Computed values

- a Si vacancy with added 2 H near the interface of Si2N2O on Si(001), 3.5 Å into the Si from interface 1: HISS (remark: one site in one model; a broken-symmetry spin state; includes a wider rearrangement of the stack; not checked against measurements) energy required to remove 2 H as free atoms, with the charge staying at 0 7.14 eV